DFT results

[optB88-vdW] intermetallic AuCu₂Sn₄ (0001) [R3̄m, #166], 8.9 Å slab (remark: doubtful: it includes the strain energy of another functional's geometry): γ_surf = 0.75 J m⁻²
[PBEsol] intermetallic Zr₂Sn [I4/mcm, #140]: elastic constant C33 = 228.0 GPa, elastic constant C44 = 92.93 GPa, ν (Hill average) = 0.238, longitudinal sound velocity vl (polycrystalline) = 5.250 km/s, aggregate shear-wave velocity VS = 3.079 km/s, Debye temperature ΘD from the average sound velocity = 361.7 K